DFT results

[r²SCAN] PrMgGa (space group P-62m): magnesium electric field gradient (Vzz) = -0.47 ×10²¹ V/m², (Vxx − Vyy)/Vzz at the Mg site = 0.43, unsigned quadrupole coupling constant (QCC) of Mg = 2.25 MHz, highest-frequency Mg NQR line = 0.653 MHz
[HSE] Ni2V4O9 (space group Cc): max. abs. magnetic moment per Ni atom (within atomic spheres) = 1.68 μB, max. abs. magnetic moment per V atom (within atomic spheres) = 1.46 μB, max. abs. magnetic moment per O atom (within atomic spheres) = 0.10 μB
[r²SCAN] Mg2MnPd8 (space group C2/m): C46 = -0.7 GPa
[r²SCAN] LaPt3P (space group P4mm): Pt–P nearest-neighbor distance = 2.29 Å, La–Pt nearest-neighbor distance = 3.01 Å
[r2SCAN+rVV10] Rb3Ca2PaSe6 (space group C2/m): hole effective mass at 8° from the a axis = 2.8 m₀, hole effective mass along b = 3.2 m₀, hole effective mass at 8° from the c* axis = 7.7 m₀
[r2SCAN+rVV10] Cs2TlI3 (space group Immm): electron density-of-states effective mass = 2.5 m₀, effective density of states at the conduction band edge at room temperature = 9.9e+19 cm^-3, spacing of the two lowest CBs = 0.04 eV, hole effective mass = 1.7 m₀, hole DOS effective mass = 6.3 m₀, effective density of states for holes at room temperature = 4e+20 cm^-3
[r²SCAN] AcScIrO6 (space group P312): average Bader charge of Sc = 2.10 e, average Bader charge of Ac = 2.41 e, average Bader charge of Ir = 2.30 e, average Bader charge of O = -1.14 e
[r²SCAN] Ca6Al2NF (space group Fm-3m): optical dielectric constant (real part, 633 nm) = 6.5, absorptive part ε2 of the complex permittivity for 633 nm light = 6.5
[r²SCAN] CaScAu2Si2 (space group P-6m2): mean Ca Bader volume = 13.5 Å^3, mean Sc Bader volume = 10.8 Å^3, mean Au Bader volume = 27.2 Å^3, mean Si Bader volume = 18.4 Å^3
[r2SCAN+rVV10] RbSnBrF2 (space group P21/m): calculated smallest valence-to-conduction band separation at the same k-point = 3.50 eV, calculated band-gap energy (incl. SOC) = 3.39 eV
[r²SCAN] YPd15In4 (space group P4/mmm): average imaginary part of the interband relative permittivity (800–2500 nm) = 33
[r²SCAN] WPtAu (space group P4/nmm): heat of formation = -0.1 eV per atom
[r²SCAN] YVS3 (space group Pnma): mean Y Bader volume = 14.1 Å^3, mean V Bader volume = 9.7 Å^3, mean S Bader volume = 24.2 Å^3
[r²SCAN] K2TaTe3O12 (space group R-3m): density of states at the Fermi energy = 0.15 per eV per atom
[r2SCAN+rVV10] Sr(NH3)2Cl2 (space group C2/m): hole effective mass mh* at 3° from [001] = 2.2 m₀, hole effective mass along b = 3.7 m₀, effective mass of holes at 3° to the bc-plane normal = 4.2 m₀
[r²SCAN] AgTeO4 (space group Pca21): C11 = 183 GPa, C12 = 83.6 GPa, C13 = 51.1 GPa, C22 = 176 GPa, C23 = 72.3 GPa, C33 = 169 GPa
[r2SCAN+rVV10] PaI2Br2 (space group Cmmm): volume = 40 A^3/atom
[r2SCAN + SOC] Zr2Co3Sn (space group P63/mmc): MAE/V = -1.59 MJ/m³, E_MAE = -0.32 meV per magnetic atom
[r²SCAN] VCo3Ni4 (space group I4/mmm): free-carrier plasma energy without interband screening = 4.05 eV, smallest principal Drude plasma energy ħω_p = 3.14 eV, lowest volume plasmon energy Ep = 12.01 eV, localized surface plasmon resonance quality factor −ε1/ε2 at 633 nm = 0.23, total solar absorptance of an opaque surface = 32 %, visible transmittance T_vis at a film thickness of 10 nm = 10 %
[r²SCAN] YMg4Ni (space group Pmma): volume = 21 A^3/atom
[r²SCAN] Ni7In2GaAs2 (space group C2/m): As 4p electron count per atom (filled states) = 3.6, arsenic 4p band centre (filled states only, Fermi level at zero) = -4.07 eV
[r²SCAN] Ta5Mo4 (space group P-3m1): mean Ta Bader volume = 16.0 Å^3, mean Mo Bader volume = 17.8 Å^3
[r²SCAN] LiCuGeF6 (space group P-31c): heat of formation = -2.4 eV per atom
[r2SCAN+U] CrGeVO6 (space group P42nm): TN = 13 K, magnetic transition temperature (MFA) = 17 K, Curie-Weiss temperature θCW = 0.75 K, magnon bandwidth W = 3.6 meV, maximum spin-wave velocity = 1.4 km s⁻¹, slowest spin-wave velocity vsw = 0.79 km s⁻¹
[r2SCAN+rVV10] Rb2ScGaI6 (space group R-3): rubidium electric field gradient (Vzz) = 1.72 ×10²¹ V/m², (Vxx − Vyy)/Vzz at the Rb site = 0.00, unsigned quadrupole coupling constant (QCC) of Rb = 5.55 MHz, highest-frequency Rb NQR line = 2.77 MHz, scandium electric field gradient (Vzz) = 0.27 ×10²¹ V/m², (Vxx − Vyy)/Vzz at the Sc site = 0.00
[r²SCAN] CrRhPt14 (space group P4/mmm): magnetic moment on the chromium atom = -3.05 μB, magnetic moment on the rhodium atom = 0.81 μB
[r²SCAN] Au4InP10 (space group R3m): heat of formation = -0.1 eV per atom
[r²SCAN] RaMgGe (space group P4/nmm): Ra-6d N(EF) per eV per Ra atom = 0.077, Ge-4s N(EF) per eV per Ge atom = 0.001, Ge-4p N(EF) per eV per Ge atom = 0.15
[r²SCAN] Hf3Ti3In2 (space group Pmmm): calculated band-gap energy (incl. SOC) = 0.00 eV
[r2SCAN+rVV10] Pu2BrCl8 (space group P-1): average Bader charge of Pu = 2.22 e, average Bader charge of Br = -0.19 e, average Bader charge of Cl = -0.53 e
[r²SCAN] IrAsO4 (space group I41md): calculated band-gap energy (incl. SOC) = 0.00 eV
[r²SCAN] Y3Pt3Ga8 (space group C2/m): Pt–Ga nearest-neighbor distance = 2.51 Å, dNN(Ga–Ga) = 2.60 Å, Y–Ga nearest-neighbor distance = 3.00 Å, Y–Pt nearest-neighbor distance = 3.12 Å